First-principles data

H interstitial defect near the Al2SiO5–GaN(0001) interface, 3.3 Å into the amorphous Al2SiO5 from interface 2, the N face, (000-1), of GaN against Al2SiO5, bonded to 1 O at charge +1, bonded to 2 Al at charge -1, Fermi level at the VBM of GaN, against H2 molecules
functional: HSE06
remark: one site in one model; not checked against measurements
formation energy (charge +1): -2.64 eV
formation energy (charge 0): 2.47 eV